Ru(acac)3/Si2H6 thermal ALD process for Ru on Ru(0001), doses: 10 Pa for 2 s then 100 Pa for 10 s, with 5 s purges, acac: acetylacetonate; a mean-field microkinetic model on r²SCAN+rVV10//rev-vdW-DF2 (worse than guessing on published processes) (remark: this model missed its lab check; the model has no sink for the precursor's carbon, so any that stays limits growth; no growth of Ru, with solid SiC favoured; that may be false, as this functional puts deposition too far uphill); net areal density of Ru atoms added per cycle at 200 °C 0.00 atoms/nm²; net areal density of Ru atoms added per cycle at 300 °C 0.00 atoms/nm²; net areal density of Ru atoms added per cycle at 400 °C 0.00 atoms/nm²
B atom adsorbed on the Mo(111) surface; optB88-vdW//rev-vdW-DF2 (remark: the same calculation in rev-vdW-DF2 missed its lab check); E_form using BH3 gas and H2 gas as references -1.03 eV
C2H2_ad → CHC_ad + H_ad on PtSi (011) (Si-terminated, axes b < a < c); r²SCAN+rVV10//rev-vdW-DF2 (remark: the same calculation in rev-vdW-DF2 missed its lab check); forward barrier Ea,fwd, referenced to the adsorbed reactant 2.38 eV; ETS relative to the gas-phase reactant -0.22 eV
beta-gallium sesquioxide in #12, interstitial Ga, lowest-energy structure taken separately for each charge; r2SCAN (remark: not checked against measurements); relaxation volume at charge +1, Fermi level at the top of the valence band 19.6 Å³; relaxation volume (charge state +1, electron reservoir at the CBM) 26.8 Å³; formation energy shift per percent of tensile biaxial (001) strain, q = +1, at EF = EV -307 meV/%; strain derivative of the defect formation energy under uniaxial tension along [100], charge state +1, Fermi level at the VBM -101 meV/%
reaction Ti(CH3CH(CH3)O)4(g) + 5/2 [AlH(CH3)2]2(g) → TiAl(s) + 4 Al(CH3CH(CH3)O)(CH3)2(g) + 3/2 H2(g) + 2 CH4(g); RPBE//rev-vdW-DF2 (remark: this method missed its lab check, putting depositions too far uphill); electronic reaction energy ΔEr -0.07 eV; free energy change of the reaction at 200 °C, 1 bar of each gas -2.77 eV; free energy change of the reaction at 300 °C, 1 bar of each gas -3.33 eV; free energy change of the reaction at 400 °C, 1 bar of each gas -3.88 eV
the gas-phase reaction CoCp(CO)2 + SiH(NH2)3 → CoH(CO)2 + Si(NH2)3(cyclo[CHCHCHCHCH]), second reactant: a molecular model of a hydride on nitride; surface modeled: silicon nitride; ωB97M-V//ωB97X-D3(BJ) (remark: not checked against measurements; the saddle lies below the separated products; another of the model's groups binds in the highest saddle, which may lie too low; part of the path wasn't followed, so the barrier may be higher); enthalpic barrier at 298 K from infinitely separated reactants along the singlet reaction path 168.4 kJ mol⁻¹
Zr adatom on Al-terminated D023 Al3Zr(110), lowest-energy termination, no surface reconstruction; PBEsol (remark: not checked against measurements; its lowest form is Zr on Al's site plus Al adatom); effective formation energy (stoichiometric bulk reference, 300 °C) 1.55 eV
missing O atom near the interface of an Al2O3 film on Al0.25Ga0.75N(0001), 1.1 Å from the N-face Al0.25Ga0.75N (000-1) interface (interface 2) into the amorphous Al2O3; HISS (remark: one site in one model; the glass itself may hold the carrier; the defect moves or rebonds away from this site; the same calculation in HSE06 missed its lab check); thermodynamic charge transition level ε(0/-1) referenced to the Al0.25Ga0.75N valence band maximum 4.50 eV
splitting of the Si–Si bond of the SiGe model cluster SiH(GeH3)(SiH3)-SiH3 on reaction with the F⁻ anion under aqueous conditions, microsolvated by 3 extra waters, 1 mol/L etchant, associative route; ωB97M-V/SMD//B3LYP-D4 (remark: this method missed its lab check); ΔGRC relative to isolated reactants (T = 25 °C) 37.0 kJ mol⁻¹; G_rel of the 1st TS (forming Si–F bond, 25 °C, zero at separated reactants) 55.3 kJ mol⁻¹; free-energy difference at 25 °C (first intermediate, an adduct, minus separated reactants) 48.1 kJ mol⁻¹; free energy of intermediate 2, with the bond cleaved and a new group on the centre, relative to the isolated reactants at 25 °C 101.9 kJ mol⁻¹; Gibbs energy at 25 °C of the third activated complex (formation of the Si–O bond and transfer of hydrogen) taking the separated reactants as zero 110.8 kJ mol⁻¹; Gibbs free energy change from the separated reactants to the product complex at 25 °C -23.2 kJ mol⁻¹
WO(OH)Cl2(ads) → WO2Cl2(ads) + H(ads) on Si-terminated tetragonal WSi2(112); r²SCAN+rVV10//rev-vdW-DF2 (remark: the same calculation in rev-vdW-DF2 missed its lab check; the surface itself rearranges); forward barrier Ea,fwd, referenced to the adsorbed reactant 0.87 eV
La in place of Hf paired with a vacancy of O at the 180° domain wall on (010) in polar orthorhombic (Pca21) Hf0.5Zr0.5O2, with the tetragonal pattern kept and the polar layers in register, cations ordered in planes that alternate along c, charge +1, defect at (0, 0, 0) and (-0.25, -0.25, -0.25) of the non-polar parent's cell, 3-fold O site, one defect per 53 Å² of wall, wall moving with oxygen staying in its cation tetrahedron; r²SCAN on r²SCAN+rVV10 geometries (remark: not checked against measurements); ΔE‡ for motion of the undefected domain wall, same area of wall 0.158 eV
the (22-41)[1-100] symmetric tilt grain boundary in hcp Os; r2SCAN; minimum Os–Os separation 2.47 Å
SiF2I_ad → SiFI_ad + F_ad on IrSi (011) (Si-terminated, axes b < a < c); harmonic transition-state theory on rev-vdW-DF2 (remark: this method missed its lab check on barriers); log10 of the rate constant of the forward reaction in s⁻¹ at 200 °C 8.2; log10 of the rate constant of the forward reaction in s⁻¹ at 300 °C 9.0; log10 of the rate constant of the forward reaction in s⁻¹ at 400 °C 9.5; log₁₀(k_−1/s⁻¹), reverse step, per site with θ = 1 for each reacting adsorbate, T = 300 °C 4.5
α-quartz SiO2 in P3221, C on O's site next to Ga on Si's site, charge 0, spin 1/2, about C1 symmetry, nucleus: Si with 4 O at 1.61 to 1.64 Å, 2.91 Å from the atom with the most spin; HSE06 (remark: the isotropic part lacks core polarization); weakest principal silicon-29 hyperfine coupling -13.2 MHz; intermediate-magnitude principal value of the ²⁹Si hyperfine tensor -13.4 MHz; silicon-29 hyperfine interaction along the principal axis of strongest coupling -20.3 MHz
reaction ring-C6* → chain-C6* on Si-terminated tetragonal MoSi2(112), chain-C6: a chain of bare carbon atoms, ring-C6: a ring of bare carbon atoms; harmonic transition-state theory on optB88-vdW//rev-vdW-DF2 (remark: the same calculation in rev-vdW-DF2 missed its lab check on barriers; a pose that displaces a surface atom is lower; the surface itself rearranges); log10 of the rate constant of the forward reaction in s⁻¹ at 200 °C 4.9; log10 of the rate constant of the forward reaction in s⁻¹ at 300 °C 6.3; log10 of the rate constant of the forward reaction in s⁻¹ at 400 °C 7.4
CuCl adsorbed on Al-terminated θ-CuAl2(001) precovered with 15.7 Al per nm², 1.46 nm² cell; r²SCAN+rVV10//rev-vdW-DF2 (remark: the same calculation in rev-vdW-DF2 missed its lab check on clean surfaces; the surface itself rearranges; an adsorbed state may be short-lived; it may split as it lands); adsorption energy (negative values indicate binding) -3.98 eV
an extra Ba atom in hydrogenated amorphous silicon nitride (SiN:H) with 20% H, mean over cells' lowest sites; PBEsol on r²SCAN geometries (remark: not checked against measurements; the glass is a bond-switching model; the guest binds to a flaw of the glass in some cells); transition level (0/2+) above Ev 1.60 eV
the reaction SiH3N(CH3)2* → SiH2N(CH3)2* + H* on Si-terminated CoSi2(111) precovered with 16.1 Si per nm², 1.12 nm² cell; harmonic transition-state theory on RPBE//rev-vdW-DF2 (remark: may be too fast, as any rise to the separated fragments isn't counted; the reactant is unbound in this method, so this means little); log10 of the rate constant of the forward reaction in s⁻¹ at 200 °C 8.5; log10 of the rate constant of the forward reaction in s⁻¹ at 300 °C 9.1; log10 of the rate constant of the forward reaction in s⁻¹ at 400 °C 9.6
amorphous In-Ga-Zn oxide (In:Ga:Zn = 2:2:1), In atom (bonded to 6 O at 2.13 to 2.27 Å), defect-free, quenched sample 7; HSE06 on r²SCAN geometries (remark: such values missed their lab check, which had only other elements; a learned potential made the glass); ¹¹⁵In NQCC (C_Q) 175 MHz
Σ3 (111)[1-10] symmetric tilt CSL boundary in CsCl-type NiAl with Al substituted by Ru, area per solute atom of 0.57 nm²; RPBE (remark: not checked against measurements); change in ideal work of separation per segregant atom, Rice-Wang thermodynamic model, segregant at its most favourable site on either fracture surface (negative if embrittling) -0.26 eV
isolated Ru adatom on Cu(100) with 25% Ta in the top layer; r²SCAN+rVV10 (remark: this method missed its lab check on metal adatoms; the added element's arrangement is assumed; one such structure, met by chance); adsorption energy referenced to the free atom, for the incorporated or reconstructed state -7.090 eV
clean TiN(100), MoCl5 adsorbed on a full inhibitor layer of butanal (bound by butanal → C4H7O* + ½ H2; 5.6 per nm²), less one molecule per cell,, 1.78 nm² surface unit cell, gas-phase pressure of 10 Pa; transition-state theory on r²SCAN+rVV10 (remark: not checked against measurements; its electronic state is in doubt; the adsorbed precursor is ionized, so this holds only at about one per cell; with estimated vibrations); log10 of the equilibrium fractional coverage by the intact molecule at 400 °C, ignoring reactions -0.5
wurtzite Al0.67Sc0.33N with Zn on 2.08% of the cation sites and O on 2.08% of the anion sites, stress-free, one quasi-random Al31Sc16ZnN47O cell, single domain; r2SCAN (remark: the same calculation in r2SCAN+rVV10 missed its lab check); d33 24.3 pm/V; d31 -8.6 pm/V; d15 -2.5 pm/V; effective thin-film piezoelectric constant d33,f, clamped in plane, along c 13.20 pm/V
gaseous SiF3(NMe2)⁺, doublet, cation of: (dimethylamino)trifluorosilane; ωB97X-D3(BJ); energy of zero-point vibrations 2.477 eV
Si(100)(2×1) with two H atoms per dimer (one on each Si), etch step (*Si)2(*SiH)SiH + H(g) → (*Si)(*SiH)SiH2 + *Si (H• breaking the Si-Si back bond; doped with As; As in place of a subsurface Si, two bonds from the site), lateral cell size: 1.18 nm²; HSE06-D3(BJ)//r²SCAN+rVV10 (remark: a state is metallic, and so sensitive to the k-mesh; its electronic state is in doubt; its k-points omit Γ, so the gap may be too wide); calculated E_gap (thin slab, incl. surface states, before reaction) 0.00 eV
short-circuited TiN(111)/Hf0.5Zr0.5O2(001)/TiN(111) capacitor with a polar Pca2_1 film and Ti-terminated electrodes, 8 cation planes thick, ordered alloy, rock-salt TiN strained to fit the film, abrupt single-domain model, polarization counted from cubic fluorite, polarized from bottom to top, with one O vacancy between cation planes 7 and 8 from the bottom, on a site that is fourfold in the bulk, one per 79 Å², neutral cell; r²SCAN+rVV10 (remark: not checked against measurements; the film became distorted at an interface); distance of the closest zirconium atom from the vacancy site in the optimised geometry 1.90 Å; distance of the closest oxygen atom from the vacancy site in the optimised geometry 2.38 Å; distance of the closest hafnium atom from the vacancy site in the optimised geometry 2.03 Å
H2O* + Br* -> HBr* + OH* step on the Si-terminated Mo3Si(110) slab; rev-vdW-DF2 (remark: this method missed its lab check); activation energy Ea (reference: reactants adsorbed separately) 0.73 eV
first intermediate in the aqueous cleavage of the Si-F bond of Si(OH)3-F by water (helped by NH3), 3 further explicit waters, etchant at 1 mol/L, associative path; at this point: adduct; ωB97M-V/SMD//B3LYP-D4; WBI(Si–F_leaving) 0.49; intrinsic atomic orbital (IAO) charge on the Si center 1.91 e; intrinsic atomic orbital (IAO) charge of the departing fluorine -0.66 e
Mg–Ni pair (neutral atoms, isolated), lowest state found, referenced to the free atoms; scalar-relativistic LDA (remark: not checked against measurements); V(r = 1 Å) 48.83 eV; V(r = 1.1 Å) 29.16 eV; V(r = 1.2 Å) 17.55 eV; V(r = 1.3 Å) 10.55 eV; V(r = 1.4 Å) 6.182 eV; V(r = 1.5 Å) 3.377 eV
H2O adsorbed on graphite(0001), molecular adsorption, coverage 0.77 nm⁻²; r²SCAN+rVV10; d_min(H_ads···C_surf), nonbonded 2.52 Å; largest adsorption-induced change in O-H bond length 0.002 Å
hydroxylated α-Al2O3 (0001) facet with bridge-bonded OH at a surface concentration of 15.3/nm², surface O atom (bonded to H and Al, and to Al of the adsorbate; donating 2 H bonds to O; 0.2 Å above the adsorbate-free surface's top heavy atom) beside the adsorbed product of the step O-H* + O-AlMe(OiPr)* → (O)2Al(OiPr)* + CH4 (earlier: AlMe2(OiPr) monomer binds at O-H and loses Me as CH4), 0.73 nm⁻² coverage; r²SCAN+rVV10 (remark: the product may have lower forms); length of the O–H bond 0.98 Å; length of the O–Al bond 1.87 Å; O–Al(ads) bond length 1.85 Å; shortest H···acceptor distance for H-bonds donated to O 2.05 Å
gaseous TaCl5(C2H4), name: pentachloro(ethylene)tantalum; ωB97M-V without VV10//ωB97X-D3(BJ); magnitude of the dipole moment 2.18 D